Compound; Space group; Case; Theory; Result
K2Li2ThS4; No. 12; Ca substituting for K (CaK), 1 out of 8; r2SCAN meta-GGA; "a-axis lattice constant 14.92 angstrom; b lattice parameter 4.089 angstrom; cell parameter along the c axis 7.508 angstrom; average bond length at the dopant site (10 nearest neighbors) 3.281 angstrom; lattice volume change on a per-atom basis -3.017 %"
tungsten digermanide (WGe2); No. 62; (100) slab, 6.4-Å-thick slab; PET-OMat-S (machine-learned potential); surface energy γ 1.5 J/m^2